Simulation summary

When monoclinic Ni$_{2}$Cs$_{3}$Se$_{4}$ (P2$_{1}$/m) is calculated with r2SCAN meta-GGA, the shear modulus G is 6 GPa and the Young's modulus E is 17 GPa.
We ran r²SCAN+rVV10 on monoclinic Zn$_{11}$Mg$_{3}$O$_{14}$ (Cm) and found that its shear modulus G is 42 GPa and its Young's modulus E is 115 GPa.
We ran r2SCAN meta-GGA on orthorhombic W$_{2}$TaScC$_{4}$ (Pnnm) and found that its shear modulus G is 230 GPa and its Young's modulus E is 559 GPa.
We ran r2SCAN meta-GGA on monoclinic AlMoP$_{3}$O$_{12}$ (P2$_{1}$/c) and found that its shear modulus G is 60 GPa and its Young's modulus E is 138 GPa.
We ran r2SCAN meta-GGA on tetragonal Ga$_{2}$Fe$_{3}$Li$_{3}$Se$_{8}$ (P$\bar{4}$) and found that its shear modulus G is 18 GPa and its Young's modulus E is 48 GPa.
When trigonal ordered Mg$_{0.25}$Cd$_{0.75}$Te$_{0.25}$S$_{0.75}$ (P3m1) is calculated with r²SCAN+rVV10, the shear modulus G is 15 GPa and the Young's modulus E is 42 GPa.
When FeAlCrO4 (P4122) is calculated with r2SCAN meta-GGA, the shear modulus G is 90 GPa and the Young's modulus E is 236 GPa.
We ran r2SCAN meta-GGA on Ac2Pd6Si (P-3m1) and found that its shear modulus G is 31 GPa and its Young's modulus E is 86 GPa.
When trigonal Al$_{2}$OTe$_{2}$ (P$\bar{3}$m1) is calculated with r²SCAN+rVV10, the shear modulus G is 17 GPa and the Young's modulus E is 42 GPa.
When sillenite-type GaBi$_{12}$O$_{20}$ is calculated with r2SCAN meta-GGA, the shear modulus G is 29 GPa and the Young's modulus E is 74 GPa.
When cubic Bi$_{4}$Pt$_{3}$La$_{3}$ (I$\bar{4}$3d) is calculated with r²SCAN+rVV10, the shear modulus G is 26 GPa and the Young's modulus E is 70 GPa.
When tetragonal Mn$_{10}$Si$_{9}$BN$_{20}$ (I$\bar{4}$) is calculated with r2SCAN meta-GGA, the shear modulus G is 103 GPa and the Young's modulus E is 264 GPa.
When tetragonal InAg$_{2}$Y$_{2}$ (P4/mbm) is calculated with r2SCAN meta-GGA, the shear modulus G is 28 GPa and the Young's modulus E is 75 GPa.
When trigonal Th$_{2}$Sc$_{3}$RbSe$_{6}$ (P$\bar{3}$m1) is calculated with r2SCAN meta-GGA, the shear modulus G is 37 GPa and the Young's modulus E is 94 GPa.
We ran r²SCAN+rVV10 on orthorhombic ZrGe$_{2}$Te$_{4}$ (Cmmm) and found that its shear modulus G is 31 GPa and its Young's modulus E is 75 GPa.
We ran DFT (PBEsol) on ZrTiTc (P3m1) and found that its shear modulus G is 58 GPa and its Young's modulus E is 155 GPa.